Na₂CdSnS₄ [I4̄], temperature: 300
functional: self-consistent phonons (a learned potential corrected by r2SCAN+rVV10, on DFT's structure as the potential relaxed it when warm)
anharmonicity σ, without zero-point motion, at 300 K by SCPH in a potential corrected to r2SCAN: 0.32